Calculated properties

When the iron cobalt palladium nitride FeCo2PdN (space group No. 123) is calculated with r²SCAN+rVV10, the enthalpy of formation is -0.13 eV atom⁻¹.
We ran HSE06 on K2SeI4 (space group No. 139) (remark: without LO-TO splitting) and found that its ω_max(Γ) is 141 cm^-1.
When AsSeCl (space group No. 160) is calculated with rev-vdW-DF2, the theoretical band gap is 1.09 eV.
When intermetallic WFe4 (space group No. 139) is calculated with LDA, the magnetization M is 1.64 μB per atom.